Calculated properties

Within r2SCAN, Zr on the Al site (ZrAl) in MgAl₂O₄ spinel (Fd3̄m) (remark: the spin is unsure) is found to have an unpaired-spin count for q = +1 of 0.0, an unpaired-spin count for q = 0 of 1, an unpaired-spin count for q = -1 of 2, a Zr site-projected magnetic moment inside the PAW augmentation sphere, defect charge 0 of 0.65 Bohr magnetons and a Zr site-projected magnetic moment inside the PAW augmentation sphere, defect charge -1 of 1.12 Bohr magnetons.

Nb on In's site in InAl3As4 (P-43m) (an ordered alloy) was studied in r2SCAN (remark: the spin is unsure), where its unpaired-spin count for q = +2 equals 0.0, its unpaired-spin count for q = +1 equals 1, its unpaired-spin count for q = 0 equals 2, its Nb site-projected magnetic moment inside the PAW augmentation sphere, defect charge +1 equals 0.76 Bohr magnetons and its Nb site-projected magnetic moment inside the PAW augmentation sphere, defect charge 0 equals 1.39 Bohr magnetons.

Co on the Al site (CoAl) in cubic ordered Ga₀.₂₅Al₀.₇₅P (P4̄3m) (alloy with ordered site occupancies) was studied in r2SCAN, where its unpaired-spin count for q = +1 equals 1, its unpaired-spin count for q = -1 equals 3, its Co site-projected magnetic moment inside the PAW augmentation sphere, defect charge +1 equals 0.98 Bohr magnetons and its Co site-projected magnetic moment inside the PAW augmentation sphere, defect charge -1 equals 2.20 Bohr magnetons.

Within r2SCAN, Sc on Ba's site in rhombohedral BaTiO3 (R3m) is found to have an unpaired-spin count for q = +1 of 0.0 and an unpaired-spin count for q = 0 of 1.

Within r2SCAN, Mn in an interstitial position (Mnᵢ) in orthorhombic HfO₂ (Pca2₁) (remark: a lower state may be missing) is found to have an unpaired-spin count for q = +4 of 3, an unpaired-spin count for q = +3 of 2, an unpaired-spin count for q = +2 of 1, an unpaired-spin count for q = -1 of 0.0, an unpaired-spin count for q = -2 of 1 and an unpaired-spin count for q = -3 of 0.0.

Within r2SCAN, Mo on the Al site (MoAl) in cubic ordered Ga₀.₇₅Al₀.₂₅P (P4̄3m) (alloy with ordered site occupancies) (remark: the spin is unsure) is found to have an unpaired-spin count for q = +1 of 2, an unpaired-spin count for q = 0 of 1, an unpaired-spin count for q = -1 of 0.0, a Mo site-projected magnetic moment inside the PAW augmentation sphere, defect charge +1 of 1.57 Bohr magnetons and a Mo site-projected magnetic moment inside the PAW augmentation sphere, defect charge 0 of 0.80 Bohr magnetons.

Ni on the Sb site (NiSb) in tellurantimony (Sb₂Te₃) was studied in r2SCAN+rVV10, where its unpaired-spin count for q = -1 equals 2, its unpaired-spin count for q = -3 equals 0.0 and its Ni site-projected magnetic moment inside the PAW augmentation sphere, defect charge -1 equals 1.21 Bohr magnetons.

Within r2SCAN, Rh on the Al site (RhAl) in monoclinic YAl₃N₄ (Cm) (chemically ordered alloy, 2a site, 4 N neighbors, mean bond length 1.95 Å) (remark: the spin is unsure) is found to have an unpaired-spin count for q = +2 of 0.0, an unpaired-spin count for q = +1 of 1 and a Rh site-projected magnetic moment inside the PAW augmentation sphere, defect charge +1 of 0.57 Bohr magnetons.

O on the Te site (OTe) in cubic ordered Mg₀.₇₅Cd₀.₂₅Te (P4̄3m) (alloy with ordered site occupancies) was studied in r2SCAN+rVV10, where its unpaired-spin count for q = +1 equals 1, its unpaired-spin count for q = 0 equals 0.0, its unpaired-spin count for q = -1 equals 1, its unpaired-spin count for q = -2 equals 0.0 and its O site-projected magnetic moment inside the PAW augmentation sphere, defect charge -1 equals 0.07 Bohr magnetons.

Within r2SCAN+rVV10, As on the Al site (AsAl) in tetragonal ordered Ga₀.₅Al₀.₅Sb (P4̄m2) (alloy with ordered site occupancies) is found to have an unpaired-spin count for q = +2 of 0.0, an unpaired-spin count for q = +1 of 1, an unpaired-spin count for q = 0 of 0.0 and an As site-projected magnetic moment inside the PAW augmentation sphere, defect charge +1 of 0.05 Bohr magnetons.

Within r2SCAN+rVV10, Mo on the Cd site (MoCd) in CdTe (remark: the spin is unsure) is found to have an unpaired-spin count for q = +2 of 2 and an unpaired-spin count for q = +1 of 3.

Ir on the Ce site (IrCe) in ceria (CeO₂) (Fm3̄m) was studied in r2SCAN (remark: the spin is unsure), where its unpaired-spin count for q = +6 equals 3, its unpaired-spin count for q = +5 equals 0.0, its unpaired-spin count for q = +3 equals 2, its unpaired-spin count for q = +1 equals 0.0, its unpaired-spin count for q = 0 equals 1 and its unpaired-spin count for q = -1 equals 0.0.

Interstitial Ta in monoclinic ZrO2 (P21/c) was studied in r2SCAN (remark: the spin is unsure; a lower state may be missing), where its unpaired-spin count for q = -1 equals 0.0 and its Ta site-projected magnetic moment inside the PAW augmentation sphere, defect charge 0 equals 0.27 Bohr magnetons.